Computed values

compound, space group, system, method, remark, result
"C2H4/m-ZrO2(-111) adsorption system, fluorinated surface with 18.0 fluorine atoms/nm²", -, "molecular adsorption, coverage 0.75 nm⁻²", RPBE-D3//r²SCAN+rVV10, "not checked against measurements; the surface is metastable, as it has a lower form", adsorbate binding energy Eb (more negative = stronger binding) -0.31 eV
Al2Au, "Fm-3m, No. 225", "In at the Au position, Δμi ≤ 0 and vacancy E_f ≥ 0 as the only bounds on the rich limits, no limits from other compounds", optB86b-vdW on r²SCAN geometries, not checked against measurements, "In impurity formation energy in the Au-rich limit, referenced to bulk In 2.29 eV; In impurity formation energy in the Al-rich limit, referenced to bulk In 0.97 eV"
"Re-doped In2O3 (Ia-3, 9.5×10²⁰ cm⁻³, 3.12% of In sites substituted)", -, "periodic supercell, dopant charge state q = 0, site next to 6 O, undoped r2SCAN cell parameters, site point group -3, SOC not included", r2SCAN, not checked against measurements, "electron–dopant coupling strength (RMS matrix element × cell volume, Δk = 0.62 Å⁻¹, 1.21 eV from the CB edge) 28 eV Å³"
hydroxylated (101) face of α-cristobalite SiO2 with 4.9 OH nm⁻² present as single silanols, -, "band of the Si-O stretch of OH bonded to Hf and Si (one mode per cell) at the reacting site before the step O-HfCl3* + H2O2 → O-HfCl2(OOH)* + HCl (earlier: HfCl4 binds at O-H and loses Cl as HCl), 1.6 nm² supercell", r²SCAN+rVV10, "not checked against measurements; less sure, as it couples to atoms that were held", out-of-plane IR intensity per cell 32 km/mol